| Formula | Symmetry | System | Functional | Remark | Distance from the Ge atom to its nearest neighbour, C (charge +1) [Å] | Displacement of the Ge atom from the lattice site (charge +1) [Å] | Distance from the Ge atom to its nearest neighbour, C (charge 0) [Å] | Displacement of the Ge atom from the lattice site (charge 0) [Å] |
|---|---|---|---|---|---|---|---|---|
| C | Fd-3m | substitutional Ge atom | DD-RSH-CAM | this charge state isn't settled | 1.76 | 0.01 | 1.77 | 0.00 |